## CaIrSi3 (I4mm)
r2SCAN meta-GGA results
crystal density: 6.08 g/cc
energy relative to the most stable decomposition products: -5 meV atom⁻¹
E_coh per atom: 5.31 eV atom⁻¹
density of states at the Fermi energy: 0.37 per eV per atom

## rhombohedral Li₂MnWO₆ (R3, No. 146)
r2SCAN meta-GGA results
crystal density: 5.73 g/cc
E_coh per atom: 5.40 eV atom⁻¹

## tetragonal LaOI (P4/nmm, No. 129)
r2SCAN+rVV10 results
crystal density: 5.94 g/cc
energy relative to the most stable decomposition products: -183 meV atom⁻¹
E_coh per atom: 5.95 eV atom⁻¹

## CaSiO3 (I4/mcm)
r2SCAN meta-GGA results
crystal density: 4.24 g/cc
energy relative to the most stable decomposition products: 194 meV atom⁻¹
E_coh per atom: 6.14 eV atom⁻¹
lab value: CaSiO3 (pseudowollastonite (α)): density = 2.905 g/cm³ (298 K)

## triclinic HgSbAsS₄ (P1, No. 1)
r2SCAN+rVV10 results
crystal density: 5.10 g/cc
energy relative to the most stable decomposition products: 29 meV atom⁻¹
E_coh per atom: 2.92 eV atom⁻¹

## tetragonal TcRh₅ (P4/mmm, No. 123)
r2SCAN meta-GGA results
crystal density: 12.30 g/cc
energy relative to the most stable decomposition products: 47 meV atom⁻¹
E_coh per atom: 5.63 eV atom⁻¹
density of states at the Fermi energy: 1.01 per eV per atom

## monoclinic CuTh₂(PO₄)₃ (C2/c, No. 15)
r2SCAN meta-GGA results
crystal density: 5.40 g/cc
energy relative to the most stable decomposition products: -6 meV atom⁻¹
E_coh per atom: 6.25 eV atom⁻¹

## NaZr2(PO4)3 (R-3c)
r2SCAN+rVV10 results
crystal density: 3.20 g/cc
energy relative to the most stable decomposition products: -36 meV atom⁻¹
E_coh per atom: 6.19 eV atom⁻¹
lab value: density = 3.21 g/cm³ (single crystal, directly measured density)

## triclinic TaI₃F₆ (P1, No. 1)
r2SCAN+D4 results
crystal density: 4.50 g/cc

## SrBiO2Cl (Cmcm)
r2SCAN+D3 results
crystal density: 6.17 g/cc
energy relative to the most stable decomposition products: -55 meV atom⁻¹

## LiSr4N2F3 (C2/m)
r2SCAN meta-GGA results
crystal density: 4.06 g/cc
energy relative to the most stable decomposition products: 15 meV atom⁻¹
E_coh per atom: 4.37 eV atom⁻¹

## trigonal SrCe₂N₃ (P3̄m1, No. 164)
r2SCAN meta-GGA results
crystal density: 6.66 g/cc
E_coh per atom: 5.51 eV atom⁻¹
density of states at the Fermi energy: 0.799 per eV per atom

## hexagonal WSi₂P₄ (P6₃/mmc, No. 194)
r2SCAN+rVV10 results
crystal density: 4.63 g/cc
energy relative to the most stable decomposition products: -18 meV atom⁻¹
E_coh per atom: 4.90 eV atom⁻¹

## tetragonal CaNi₂B₂ (I4/mmm, No. 139)
r2SCAN meta-GGA results
crystal density: 4.83 g/cc
E_coh per atom: 5.05 eV atom⁻¹
density of states at the Fermi energy: 0.41 per eV per atom

## Ag3AuBr4 (P-42m)
vdW-DF-cx results
crystal density: 6.91 g/cc
energy relative to the most stable decomposition products: 114 meV atom⁻¹

## hexagonal YPtP (P6̄m2, No. 187)
HSE06 hybrid DFT results
crystal density: 9.25 g/cc
energy relative to the most stable decomposition products: -82 meV atom⁻¹

## cubic TcBe₂ (Fd3̄m, No. 227)
GGA-PBE results
crystal density: 6.58 g/cc
energy relative to the most stable decomposition products: 8 meV atom⁻¹
E_coh per atom: 5.17 eV atom⁻¹
density of states at the Fermi energy: 0.44 per eV per atom

## hexagonal Y₃Zr₂Sn₃Si (P6₃/mcm, No. 193)
r2SCAN meta-GGA results
crystal density: 6.34 g/cc
E_coh per atom: 5.02 eV atom⁻¹
density of states at the Fermi energy: 0.624 per eV per atom

## cubic LiCrO₂ (Fd3̄m, No. 227)
r2SCAN meta-GGA results
crystal density: 4.37 g/cc
energy relative to the most stable decomposition products: -127 meV atom⁻¹
E_coh per atom: 5.11 eV atom⁻¹

## orthorhombic LiBr·H₂O (Pmma, No. 51)
r2SCAN+rVV10 results
crystal density: 2.79 g/cc
energy relative to the most stable decomposition products: -7 meV atom⁻¹
E_coh per atom: 3.49 eV atom⁻¹
lab value: LiBr(H2O) (phase not stated): density = 2.51 g/cm³

## Cd2GeTe4 (I-42m)
r2SCAN+rVV10 results
crystal density: 5.57 g/cc
E_coh per atom: 2.68 eV atom⁻¹

## tellurantimony (Sb₂Te₃)
r2SCAN+D4 results
crystal density: 6.28 g/cc
energy relative to the most stable decomposition products: -36 meV atom⁻¹
lab value: density = 6.505 g/cm³ (trigonal)

## hexagonal LaMgPb (P6̄2m, No. 189)
r2SCAN meta-GGA results
crystal density: 6.95 g/cc
E_coh per atom: 3.38 eV atom⁻¹

## LiMgBe3Al (R3m)
r2SCAN meta-GGA results
crystal density: 1.86 g/cc
energy relative to the most stable decomposition products: 128 meV atom⁻¹
E_coh per atom: 2.98 eV atom⁻¹
density of states at the Fermi energy: 0.15 per eV per atom